DFT results

- α-cristobalite SiO2(101) surface with 4.9 single silanols/nm², etch step (*O)3SiBr + HF(g) + H2O(g) → (*O)3SiF + HBr(g) + H2O(g) (HF replacing Br, with H2O as the proton's relay), computational cell spanning 1.63 nm² in the surface plane: r2SCAN+rVV10 equilibrium length of the product's new Si-F bond 1.58 Å
- amorphous Al2O3 with 7.2 OH per nm², C atom (bonded to O and Ru; one of 2 alike) of intact adsorbed RuCpEt(CO)2, coverage 0.90 per nm²: r2SCAN+rVV10 (remark: one small patch, and a learned potential made the glass; the surface is metastable, as it has a lower form) r(C-O) 1.15 Å, r(C-Ru) 1.86 Å, height relative to the topmost heavy atom of the surface before adsorption 3.0 Å
- gaseous tetraethoxohafnium (Hf(OEt)4), C atom (bonded to 2 H, O and C; one of 4 alike), isolated molecule: PBEsol ΔSCF on r2SCAN+rVV10 geometries (remark: its lab check passed, but lacked some of these elements) C 1s CEBE (vs. vacuum, calibrated to one measured line) 291.81 eV, C 1s core-level shift with respect to C bound to 4 H atoms in gaseous CH4 0.97 eV
- the gas-phase reaction CaI2 → CaI + I: ωB97M(2)//PBE0-D3(BJ) (remark: not checked against measurements) enthalpy of bond dissociation at 298 K 345.3 kJ mol⁻¹
- initially bare α-MoO3(010), after replacing 10.8 O per nm² by 2 F each, reaction O(surface) + F2(g) → 2 F(surface) + 1/2 O2(g), 1.29 nm² cell: r2SCAN+rVV10 (remark: not checked against measurements; a rebuilt layer, which a real surface needn't reach; the slab may be too thin) average reaction energy from zero to this coverage -3.64 eV
- rutile SnO2 in P42/mnm, no. 136, vacancy on Sn's site, defects of charge -4, no scattering by free electrons or holes, mean over crystal directions: r2SCAN + T-matrix and Boltzmann transport (remark: this method missed its lab check on dopants that give free carriers; the defect's scattering is probably a little low; the change in the bonds probably reaches beyond the atoms calculated; a lower structure may have been missed; this charge state may not be the stable one) κL at room temperature with 1 × 10¹⁷ defects/cm³ 47.1 W/(m·K), phonon thermal conductivity at room temperature and a defect density of 1 × 10¹⁸ cm⁻³ 46.5 W/(m·K), phononic thermal conductivity at room temperature with 1 × 10¹⁹ defects per cubic centimetre 41.6 W/(m·K), lattice thermal conductivity at room temperature for a defect concentration of 1 × 10²⁰ cm⁻³ 24.3 W/(m·K), lattice part of the thermal conductivity at room temperature with 1 × 10²¹ defects per cm³ 8.55 W/(m·K)
- H_i in a-In-Ga-Zn-O (In:Ga:Zn = 1:1:2), charge: -1, species: hydroxyl, metal neighbors of O: Zn 1.97 Å, Ga 2.17 Å, In 2.22 Å, H to next O: 1.63 Å: r²SCAN (remark: a learned potential made the glass; this method's wavenumbers just missed their lab check) harmonic wavenumber of the O–H stretching mode 2984 cm-1, r(O–H) 1.000 Å, QB(H) 0.62 e
- hafnium oxide (HfO2) in Pca21, no. 29, vacancy on the Hf sublattice (V_Hf), spin state with total moment 1 μB for defect charge -3 and 0 μB for defect charge -4, metastable form of the defect at charge -4: r²SCAN (remark: one charge is never the lowest (negative U); from an extrapolated curve; such barriers missed their lab check, and real ones can be far lower) classical activation energy for hole capture at charge -4, from the CC diagram 0.09 eV